compound; system; theory; remark; result
bare wurtzite ZnO(10-10); Cl atom (bonded to 2 Zn of the surface) of reacted HCl (split into Cl (on Zn) and H (on O)), coverage 0.75 per nm²; HSE06 ΔSCF on r²SCAN+rVV10 geometries; "not checked against measurements; other products may be lower"; EB(Cl 2p3/2) − EB(Cl 2p3/2, Cl bonded to H in HCl gas) -3.65 eV
Ru(0001) slab with an ordered (2×2) overlayer of O adatoms in threefold hcp positions (¼ monolayer); Cl atom (bonded to W, and to 2 Ru of the surface) of intact adsorbed WOCl4, at a coverage of 0.99/nm²; PBEsol ΔSCF on r²SCAN+rVV10 geometries; "not checked against measurements; at best metastable, as a reacted form is lower"; ΔBE(Cl 2p3/2) vs. Cl bonded to W in WOCl4(g) (adsorbate-free surface work function Φ added) -1.66 eV